Simulation summary

PET-OMat-S (machine-learned potential) gives TiGaSb (Fdd2) an energy of formation of -0.33 eV per atom.